DFT results

Task: estimate the LDA result for the (110) surface of Ti4CN3 (P4/mmm) (6.4 Å film).
Answer: density of states within about 0.2 eV of the Fermi level 0.346 states/eV per atom

Q: What does PBE+D3(BJ) give for a two-dimensional (2D) nanosheet of CoSO (P3m1) (2-layer-thick film)?
A: The density of states within about 0.2 eV of the Fermi level is 1.170 states/eV per atom, the spin polarisation near the Fermi level is -6.45 % and the largest spin moment on one atom is 0.110 μB.

Q: What does optB88-vdW give for Ga₂Ta₃ (100) (P4/mbm) (t_film = 6.8 Å)?
A: The density of states within about 0.2 eV of the Fermi level is 0.758 states/eV per atom.

Task: estimate the r2SCAN result for a (100) thin film of NaAlSi (around 8 angstroms thick, outermost aluminum swapped out for thallium).
Answer: density of states within about 0.2 eV of the Fermi level 0.357 states/eV per atom

Q: What does r2SCAN give for NiAgCu₂ (100) (I4̄m2) (t_film = 5.5 Å)?
A: The density of states within about 0.2 eV of the Fermi level is 0.624 states/eV per atom.

Task: estimate the SCAN result for a (111) film of ZrIr3 (about 9 Å thick).
Answer: density of states within about 0.2 eV of the Fermi level 1.026 states/eV per atom

Q: What does PBEsol give for tungsten phosphide (112̄0) (P6̄m2) (t_film = 4.8 Å)?
A: The density of states within about 0.2 eV of the Fermi level is 0.287 states/eV per atom.

Q: What does PBEsol give for ZrTaIr₂Si₂ (100) (Pmn2₁) (t_film = 5.8 Å)?
A: The density of states within about 0.2 eV of the Fermi level is 0.865 states/eV per atom.